{"formula": "MgSiNi3", "sg": "#221", "xc": "PBE", "lowest optical phonon at the zone centre (negative if imaginary) [cm⁻¹]": -150.0}